Calculated properties

Calculations on a lone Co adatom on the Ta-alloyed Al(111) surface, with Ta in 25% of top-layer sites with r2SCAN+rVV10 (remark: the adatom is metastable, as it's lower once it enters or rearranges the surface; functionals disagree on its spin; the added element's arrangement is assumed) yield a closest Ta separation at the energetically most favourable adsorption site of 2.29 Å, a Δz from the clean surface's topmost atom, at the most stable binding site of 1.50 Å, a Bader partial charge at the energetically preferred site of -1.10 e and an abs(m$_s$) of the adatom from Hirshfeld partitioning, lowest-energy adsorption site of 1.64 μ_B.
With r2SCAN+rVV10//rev-vdW-DF2, we obtain for cyclo[C(CH$_3$)(SiI$_3$)CHCHCHCH]/HfSi(210) (Si termination, b < c < a) (remark: the same calculation in rev-vdW-DF2 missed its lab check; an adsorbate has partly split; some starts fell apart, so it may be short-lived) an adsorbate binding energy (negative = attractive) of -2.42 eV and a formation energy w.r.t. CH$_4$(g) + SiH$_4$(g) + HI(g) + H$_2$(g) of 2.75 eV.
Calculations on a Li-for-Ga substitution adjacent to a Ti-for-Ga substitution in monoclinic Ga$_2$O$_3$ (charge 0, spin 1/2, on the Ga site with 4 O at a mean 1.84 Å and the Ga site with 6 O at a mean 2.00 Å, about C1 symmetry, nucleus: Ga with 4 O at 1.82 to 1.86 Å, 3.3 Å from the atom with the most spin) with PBEsol on HSE06 geometries (remark: the isotropic part lacks core polarization) yield an isotropic hyperfine parameter a(⁶⁹Ga) of -23.1 MHz and an anisotropic part (A∥ − a$_{iso}$)/2 of the ⁶⁹Ga hyperfine interaction of 0.69 MHz.
With r²SCAN, we obtain for N$_{i}$ diffusion in Os (space group P6$_3$/mmc) (at the highest-energy saddle point for 3D diffusion, N coordinated by 3 Os) a lower vibrational energy ħω of N perpendicular to the migration path (host atoms fixed) of 98 meV and a ħω of N (stiffer of two modes perpendicular to the path, fixed host) of 100 meV.
With HSE06 on r2SCAN+rVV10 geometries, we obtain for zinc- and titanium-codoped wurtzite AlN, with 16.7% and 16.7% of cation sites occupied, respectively ((0001) film, biaxial strain ε = -1%, one Al$_{32}$Zn$_8$Ti$_8$N$_{48}$ quasirandom cell, lowest-lying unconstrained +P to −P path found, 48 f.u.) a computed E$_{gap}$ (at the transition state) of 2.12 eV.
Calculations on a B-for-O substitution in zircon (ZrSiO$_4$) with DD-RSH-CAM (remark: the carriers may be the host's own; a charge may not be stable) yield a triple acceptor level (-2/-3) above E$_v$ of 6.92 eV and a triple acceptor level (-2/-3) below E$_c$ of 1.07 eV.
With r²SCAN, we obtain for an O atom (bonded to 1 In and 2 Ga; 3.81 Å from the defect) at an O vacancy (charge +2; the missing O was bonded to 2 In and 1 Ga; nearest metals Ga at 2.0 Å, In at 2.4 Å, In at 2.4 Å, Zn at 3.1 Å and Ga at 3.3 Å) in amorphous In-Ga-Zn oxide (In:Ga:Zn = 2:1:2) (remark: not checked against measurements; a learned potential made the glass; without the cell's charged background, about 0.2 eV higher per unit of positive charge; with the core hole its sign may differ) an initial-state O 1s core-level shift (CLS) from the mean O binding energy in the defect-free film of 0.70 eV and a ΔE$_B$(O 1s, initial state) with respect to the same site in the defect-free cell of 0.46 eV.
Calculations on the homogeneous gas-phase abstraction Al(CH$_3$CH(CH$_3$)O)(CH$_3$)$_2$ + F ⟶ Al(CH$_3$C(CH$_3$)O)(CH$_3$)$_2$ + HF with r2SCAN-D4//ωB97X-D3(BJ) (remark: the same calculation in ωB97M-V missed its lab check on activation energies; the saddle lies below the separated products) yield an enthalpic barrier at 298 K from infinitely separated reactants along the doublet reaction path of -277.1 kJ mol⁻¹.
Calculations on a F-for-O substitution adjacent to a Ti-for-Zr substitution in baddeleyite (ZrO$_2$) (charge -1, spin 1, on the O site with 3 Zr at a mean 2.09 Å, about C1 symmetry, nucleus: Zr with 7 O at 2.09 to 2.27 Å, 3.28 Å from the atom with the most spin) with HSE06 (remark: not checked against measurements) yield a C$_Q$(⁹¹Zr) of 14.5 MHz and an EFG asymmetry parameter η of 0.72.
With HSE06, we obtain for Te on As's site next to a vacancy of Ga in zinc-blende GaAs (space group F-43m) (charge -1, spin 1/2, about Cs symmetry) (remark: sensitive to the k-mesh) a net unpaired spin on all arsenic atoms combined of 0.86 electrons, a net unpaired spin on all gallium atoms combined of 0.13 electrons and a net unpaired spin on all tellurium atoms combined of 0.01 electrons.
With TASK, we obtain for an interstitial O atom near the interface of a HfO$_2$ layer on Si(001) (0.5 Å into the amorphous HfO2 from interface 1, the upper (001) face of Si against HfO2, bonded to 1 Hf + 2 Si at charge 0, bonded to 1 Hf + 1 Si at charge -2) (remark: one site in one model; one charge is only metastable; includes a wider rearrangement of the stack; its rebonding leaves an atom further out short of a bond; not converged with the cell's size; the same calculation in HSE06 missed its lab check) a defect level (-1/-2) above E$_V$ of silicon of -1.06 eV.
Calculations on gaseous VCl3(NiPr2)⁻ (triplet, anion of: trichloro(diisopropylamido)vanadium) with ωB97X-D3(BJ) yield a Hirshfeld charge on V of 0.26 e, a q$_{Hirshfeld}$ per Cl atom of -0.34 e, a q$_{Hirsh}$(NiPr₂) of -0.26 e, a spin population (Hirshfeld) of the vanadium atom of 1.82, an unpaired spin population on each chlorine from Hirshfeld analysis of 0.04 and a Hirshfeld ligand spin population, NiPr2 of 0.02.
With r²SCAN, we obtain for a C-for-Al substitution adjacent to an O vacancy defect in alpha-Al$_2$O$_3$ (space group R$\bar{3}$c) (total magnetization (μB): 0 for q = +1, 1 for q = 0, metastable minimum for q = 0) (remark: one charge is never the lowest (negative U); such barriers missed their lab check, and real ones can be far lower) a non-radiative electron-capture barrier by Marcus theory, starting from charge state +1 of 0.48 eV, a classical barrier for hole capture at charge state 0 (configuration-coordinate diagram) of 0.92 eV and an E$_b$ (Marcus), hole capture, q = 0 of 0.79 eV.
Calculations on Pt on Ga's site in Ga3AlP4 (space group P-43m) (an ordered alloy) with DD-RSH-CAM (remark: spin-orbit coupling matters here, and is left out; less sure for a partly filled d or f shell; a charge may not be stable) yield a triple acceptor level (-2/-3) above E$_v$ of 2.33 eV and a triple acceptor level (-2/-3) below E$_c$ of 0.04 eV.
With LAK on r2SCAN geometries, we obtain for an O atom (bonded to 2 Ga and 1 Zn at 1.83 to 1.98 Å) in amorphous gallium-zinc oxide (5:1 Ga:Zn) (quenched, defect-free, sample ID 5) (remark: such values missed their lab check; a learned potential made the glass) a ¹⁷O quadrupolar coupling constant C_Q of 5.16 MHz.
With HSE06, we obtain for a-Y$_2$O$_3$/a-SiO$_2$ interface with a nearby oxygen vacancy (mixed Si/Y coordination (2 Si, 1 Y), 0.2 Å inside a-SiO$_2$ from interface 1, E$_F$ at the top of the a-Y$_2$O$_3$ valence band, μ set by molecular O$_2$) (remark: one site in one model; not converged with the cell's size; not checked against measurements) a ΔE$_f$, charge state +2 of 2.69 eV.
With r²SCAN, we obtain for wurtzite GaN with Zn on 8.33% of the cation sites and Zr on 8.33% of the cation sites ((0001) film at 0% biaxial strain, one quasi-random Ga40Zn4Zr4N48 cell, uniform polarization reversal through the layered hexagonal structure) (remark: not checked against measurements) an activation barrier for ferroelectric switching of 441.7 meV per formula unit, an energy difference between the reversed and initial states at fixed dopant positions of 0.5 meV per formula unit and a spontaneous polarisation along c, taken as half the switched charge of 126.3 μC/cm².
With collision-limit rate theory on r2SCAN-D4//ωB97X-D3(BJ), we obtain for TiH$_2$Br$_2$ + BH$_3$ → TiH$_3$Br + BH$_2$Br (gas-phase ligand exchange) (remark: not checked against measurements; no saddle was found, and the real rate may be far lower; the pair may be trapped as a complex) an upper limit to log₁₀ k at 100 °C (high-pressure limit, k in cm³ molecule⁻¹ s⁻¹) of -26.4, an upper limit to log₁₀ k at 200 °C (high-pressure limit, k in cm³ molecule⁻¹ s⁻¹) of -22.6, an upper limit to log₁₀ k at 300 °C (high-pressure limit, k in cm³ molecule⁻¹ s⁻¹) of -20.1 and an upper limit to log₁₀ k at 400 °C (high-pressure limit, k in cm³ molecule⁻¹ s⁻¹) of -18.4.
Calculations on Mo at an interstitial site in monoclinic HfO$_2$ (space group P2$_1$/c) with r2SCAN with HSE06 band edges (remark: a lower state may be missing; less sure for a partly filled d or f shell; the host's gap may be too narrow) yield an acceptor level (0/-1) above E$_v$ of 4.95 eV and an acceptor level (0/-1) below E$_c$ of 0.73 eV.
With r2SCAN molecular dynamics, we obtain for the recoil ejection of O from the surface of fluorinated cubic bixbyite In$_2$O$_3$(111) with 3.4 bridging F/nm² (O recoil at polar 25° from the outward normal, random open azimuth, O 0.63 Å below the topmost atom with 3 bonds to surface In atoms, 1.78 nm² slab cell, 0 K) (remark: not checked against measurements) an estimated residual outward kinetic energy of O after escape, for a recoil energy of 7.707 eV of 0.11 eV, an estimated residual outward kinetic energy of O after escape, for a recoil energy of 8.131 eV of 0.50 eV and an estimated residual outward kinetic energy of O after escape, for a recoil energy of 9.995 eV of 2.14 eV.
Calculations on S on O's site next to interstitial H in α-quartz SiO2 (space group P3221) (charge 0, spin 1/2, about C1 symmetry, nucleus: Si with 3 O at 1.60 to 1.61 Å and 1 S at 2.08 Å, 2.91 Å from the atom with the most spin) with DD-PBE0 on HSE06 geometries (remark: this charge is never the stable one; the isotropic part lacks core polarization) yield an isotropic hyperfine interaction with the ²⁹Si nucleus of -7.34 MHz and an A$_{dip}$(²⁹Si) (A∥ = A$_{iso}$ + 2A_dip) of -1.72 MHz.
With RPBE//rev-vdW-DF2, we obtain for H(ads) on Ir(211) precovered with C5H5 at 1.6 groups/nm² (supercell area of 1.82 nm²) (remark: the same calculation in rev-vdW-DF2 missed its lab check on clean surfaces; the clean surface's cell may differ in width) a shift in adsorption energy vs. the clean surface (positive if weaker) of 0.01 eV.
Calculations on the aqueous cleavage of the Zr-O bond of Zr(OH)3-OZr(OH)3 (a cluster model of ZrO2) by H3PO4 (3 further explicit waters, etchant at 1 mol/L, a path on which the metal first binds the new group) with r2SCAN-D4/SMD//B3LYP-D4 (remark: this method missed its lab check; the metal has fewer neighbors than in many solids, so may react far more easily than its film; the metal may hold too few waters; ωB97M-V's barriers on metals are below measured ones; forms with a further bridge, which can be much lower, were left out) yield a free energy of activation ΔG$_{act}$ (25 °C, max. rise from reactants or any prior minimum, even off-path) of 49.5 kJ mol⁻¹ and a log10 of the Eyring rate constant per bond (s⁻¹) at 25 °C and 1 M etchant of 4.1.
With binary-encounter-Bethe (BEB) theory on G0W0 levels//ωB97X-D3(BJ), we obtain for gaseous SiF2(OH) (name: difluoro(hydroxo)silicon) (remark: not checked against measurements) an electron energy at the ionization cross section maximum of 100 eV.